First-principles data

We ran r2SCAN on the (001) surface of ScHfSn (P4/nmm) and found that its work function Φ is 3.5 eV.
When the (101̄2) TiP-type HfAs surface is calculated with r2SCAN, the work function Φ is 3.5 eV.
We ran r2SCAN+rVV10 on the (101̄4) Ga₃S surface (R3̄m, #166) and found that its work function Φ is 4.2 eV.
When the (10-12) surface of Ti3C2As (P63/mmc) is calculated with r2SCAN, the work function Φ is 3.5 eV.
We ran r2SCAN on the (101) HfCoGe surface (Pnma, #62) and found that its work function Φ is 3.7 eV.
When the (20-21) surface of NiAs-type PtSn (P63/mmc) is calculated with r2SCAN, the work function Φ is 4.6 eV.
When the (150) CaBi₂ surface (Cmcm, #63) is calculated with r2SCAN+rVV10, the work function Φ is 3.7 eV.
When the (110) BiScSe surface (P4/nmm, #129) is calculated with r2SCAN, the work function Φ is 3.8 eV.
When the (321) A15 V₃Ir surface is calculated with r2SCAN, the work function Φ is 4.2 eV.
We ran r2SCAN on the (211) surface of CsCl-type RuSi (Pm-3m) and found that its work function Φ is 4.8 eV.
We ran r2SCAN+rVV10 on the (110) ScPt₂Si surface (Cmcm, #63) and found that its work function Φ is 3.2 eV.
When the (100) surface of Zr10NiSnSb4 (I422) (no spin) is calculated with r2SCAN, the work function Φ is 4.0 eV.
When the (221̄) Bi₃SbTe₂ surface (C2/c, #15) is calculated with r2SCAN+rVV10, the work function Φ is 4.2 eV.
When the (0001) tin ditelluride surface (P3̄m1, #164) is calculated with r2SCAN, the work function Φ is 5.4 eV.
We ran r2SCAN on the (310) surface of Na2Pt3Al9 (Cmcm) and found that its work function Φ is 3.6 eV.
We ran r2SCAN+rVV10 on the (105) Ni₇InAs₂ surface (I4/mmm, #139) (nonmagnetic calculation) and found that its work function Φ is 4.7 eV.
We ran r2SCAN on the (131) Fe₁₃Ge₂ surface (P1̄, #2) and found that its work function Φ is 4.7 eV.
When the (001) Ni₃Sn₂ surface (Pnma, #62) (nonmagnetic calculation) is calculated with r2SCAN, the work function Φ is 4.7 eV.
We ran r2SCAN on the (111) Cr₂AlB₂ surface (Cmmm, #65) and found that its work function Φ is 4.7 eV.
We ran r2SCAN on the (101) Nb₈Os surface (I4/mmm, #139) and found that its work function Φ is 3.6 eV.
When the (221) surface of Zr3HgO (Pm-3m) is calculated with PBEsol, the work function Φ is 3.6 eV.
When the (112) CaPdIn₄ surface (Cmcm, #63) is calculated with r2SCAN+rVV10, the work function Φ is 4.0 eV.
When the (112̄2) CaLaZn₁₀ surface (P6/mmm, #191) is calculated with r2SCAN, the work function Φ is 3.8 eV.
We ran PBEsol on the (103) ordered PdIn₀.₅Al₀.₅ surface (P4/mmm, #123) and found that its work function Φ is 4.6 eV.